Within rev-vdW-DF2, Ru(CH3CH) adsorbed on the Ru (0001) facet is found to have a nearest-neighbour distance from adsorbate Ru to surface Ru of 2.37 Å, a shortest C–Ru bond length between adsorbate and surface of 2.09 Å, a length of the Ru–C bond in the adsorbed state of 2.01 Å, a longest C-H bond length in the adsorbate of 1.11 Å and a C–C bond length in the adsorbate of 1.51 Å.